Calculated properties

Within PBEsol, with HSE06's band energies, GaIrTaLi in F-43m (carriers: electrons) is found to have a best-axis electron mobility from a full-matrix-element calculation of 310 cm² V⁻¹ s⁻¹, an n-type weighted mobility μn(md*/m0)^(3/2) of 270 cm² V⁻¹ s⁻¹, an electron transport relaxation time τe of 78 fs, an absolute value of the Seebeck coefficient S at n = 10¹⁸ cm⁻³ (n-type, same model) of 440 μV K⁻¹, a relative contribution of acoustic phonons to the resistivity for conduction electrons, to the nearest 5 per cent of 0.00 % and a m*_DOS (electrons, HSE06 bands) of 0.90 m_e.

Al2BeC2 in R3m (carriers: electrons) was studied in PBEsol, with HSE06's band energies, where its best-axis electron mobility from a full-matrix-element calculation equals 1000 cm² V⁻¹ s⁻¹, its basal-plane electron mobility (tetragonal, trigonal or hexagonal crystal) equals 820 cm² V⁻¹ s⁻¹, its μe ∥ c in a uniaxial crystal equals 1000 cm² V⁻¹ s⁻¹, its n-type weighted mobility μn(md*/m0)^(3/2) equals 450 cm² V⁻¹ s⁻¹, its electron transport relaxation time τe equals 140 fs and its absolute value of the Seebeck coefficient S at n = 10¹⁸ cm⁻³ (n-type, same model) equals 390 μV K⁻¹.

Within PBEsol, with HSE06's band energies, ilmenite-type SnCaO3 (carriers: electrons) is found to have a best-axis electron mobility from a full-matrix-element calculation of 160 cm² V⁻¹ s⁻¹, a basal-plane electron mobility (tetragonal, trigonal or hexagonal crystal) of 160 cm² V⁻¹ s⁻¹, a μe ∥ c in a uniaxial crystal of 120 cm² V⁻¹ s⁻¹, an n-type weighted mobility μn(md*/m0)^(3/2) of 35 cm² V⁻¹ s⁻¹, an electron transport relaxation time τe of 33 fs and an absolute value of the Seebeck coefficient S at n = 10¹⁸ cm⁻³ (n-type, same model) of 320 μV K⁻¹.

Within PBEsol, with HSE06's band energies, chalcopyrite CuBS2 (carriers: electrons) is found to have a best-axis electron mobility from a full-matrix-element calculation of 860 cm² V⁻¹ s⁻¹, a basal-plane electron mobility (tetragonal, trigonal or hexagonal crystal) of 860 cm² V⁻¹ s⁻¹, a μe ∥ c in a uniaxial crystal of 590 cm² V⁻¹ s⁻¹, an n-type weighted mobility μn(md*/m0)^(3/2) of 200 cm² V⁻¹ s⁻¹, an electron transport relaxation time τe of 180 fs and an absolute value of the Seebeck coefficient S at n = 10¹⁸ cm⁻³ (n-type, same model) of 340 μV K⁻¹.